Simulation summary

YCuPbS3 (space group Pnma), Sn_Pb, 1 of 8 replaced
functional: HSE
substitution energy E_sub: 0.55 eV

LaRhSn2 (space group R-3m), Ag_Rh, 1 of 8 replaced
functional: r²SCAN
substitution energy E_sub: 0.98 eV

Cd3S2Se (space group Fdd2), Sb substituting for Se, 1 in 4
functional: PBEsol+D3(BJ)
remark: doubtful: it includes the strain energy of another functional's geometry
substitution energy E_sub: 2.48 eV

Ca2RuIr3Si4 (space group P-4m2), Sr substituting for Ca, 1 in 8
functional: PET-MAD-S 1.6 (machine-learned potential)
substitution energy E_sub: 0.44 eV

Ta2NbWS8 (space group P3m1), Se_S (site 4 of 8), 1 of 32 replaced
functional: optB88-vdW
remark: doubtful: it includes the strain energy of another functional's geometry
substitution energy E_sub: 0.74 eV

Zr5Pb3Sn (space group P6_3/mcm), In_Sn, 1 of 4 replaced
functional: r²SCAN
substitution energy E_sub: 0.39 eV

Zn2SnGeAs4 (space group I-4), In substituting for Sn, 1 in 5
functional: rev-vdW-DF2
remark: doubtful: it includes the strain energy of another functional's geometry
substitution energy E_sub: 0.11 eV

Ti4MoC4N (space group R-3m), O_N, 1 of 4 replaced
functional: BLYP
remark: doubtful: it includes the strain energy of another functional's geometry
substitution energy E_sub: -2.09 eV

CsLiHgTe2 (space group I-4m2), Au_Hg, 1 of 5 replaced
functional: PET-OMat-S (machine-learned potential)
substitution energy E_sub: 0.45 eV

ZrZn3 (space group Pm-3m), Ta substituting for Zr, 1 in 8
functional: MACE-MPA-0 (machine-learned potential)
substitution energy E_sub: 0.79 eV

L12 VPt3, Cr_Pt, 1 of 24 replaced
functional: GGA-PBEsol
remark: doubtful
substitution energy E_sub: 0.19 eV

NaIn2GaF6 (space group Fm-3m), Pb_Ga, 1 of 4 replaced
functional: DFT-LDA
remark: doubtful: it includes the strain energy of another functional's geometry
substitution energy E_sub: 3.03 eV